DFT results

* Mo2MnB2 (P4/mbm), (310) surface: r2SCAN surface energy 3.20 J/m2
* TaMn2Pt9 (P4/mmm), (001) surface: r2SCAN surface energy 1.89 J/m2
* NbAg2 (P6/mmm, #191), (10-12) slab: r2SCAN surface energy 1.66 J/m2
* MgZr2O5 (C2/c, #15), (100) slab: r2SCAN surface energy 1.20 J/m2
* cobalt orthosilicate (Imma, #74), (110) slab: r2SCAN surface energy 1.28 J/m2
* lead telluride (P63/mmc, #194), (10-11) slab: r²SCAN+rVV10 surface energy 0.38 J/m2
* EuAgF4 (I41/amd), (112) surface: r2SCAN surface energy 0.44 J/m2
* Ag2HgGeTeSe3 (Cm), (111) surface: r2SCAN surface energy 0.26 J/m2
* anticotunnite sodium sulfide, (210) slab: r²SCAN+rVV10 surface energy 0.56 J/m2
* NbNi (R-3m), (01-12) surface: r2SCAN surface energy 2.59 J/m2
* ScAsTe (Pnma, #62), (210) slab: r2SCAN surface energy 0.68 J/m2
* InAl2N3 (Cmc21, #36), (110) slab: r2SCAN surface energy 1.94 J/m2
* ordered Mg0.4Cd0.6Te0.2S0.8 (I-4m2, #119), (001) slab: r2SCAN surface energy 0.50 J/m2
* Rh2InSi (Pnma, #62), (110) slab: r2SCAN surface energy 1.32 J/m2
* Cu3AsTe4 (I-42m, #121), (111) slab: r²SCAN+rVV10 surface energy 0.47 J/m2
* Mn12Ge5 (I4/m, #87), (121) slab: r2SCAN surface energy 1.19 J/m2